HSE06@PBE run on GaAl2As3 in P3m1 finished: calculated band gap = 1.90 eV
HSE06@PBE run on hexagonal C1 Hf1 in P63mc, No. 186 finished: calculated band gap = 1.28 eV
RPBE run on tetragonal Ni1 Pd1 in P4mm, No. 99 finished: calculated band gap = 0.00 eV
PBE+D3(BJ) run on trigonal ordered W0.5Mo0.5S1.75Se0.25 in P3m1, No. 156, under biaxial strain of -1% in the (0001) plane finished: calculated band gap = 0.76 eV
RPBE+D3 run on trigonal Bi1 Ga1 O4 in P3121, No. 152 finished: calculated band gap = 1.11 eV
r²SCAN+D3(BJ) run on tetragonal Al1 As1 O4 in I-4, No. 82 finished: calculated band gap = 5.17 eV
DFT-LDA run on rhombohedral As1 Ga7 P6 in R3m, No. 160 finished: calculated band gap = 1.22 eV
PW91 run on Re1 S4 Ta1, atomically thin sheet finished: calculated band gap = 1.11 eV
r²SCAN run on h-MgO in P63/mmc finished: calculated band gap = 3.86 eV [expt.: MgO (Fm-3m): band gap 7.8 eV (direct)]
HSE06@PBE run on AgTaO3 in R-3c, +4.5% uniaxial strain along [1-100] finished: calculated band gap = 3.68 eV
DFT-LDA run on IrNiCu in P3m1 finished: calculated band gap = 0.00 eV
r²SCAN run on orthorhombic ordered In0.75Ga0.25Te0.875S0.125 in Amm2, No. 38, under 2 GPa pressure finished: calculated band gap = 0.00 eV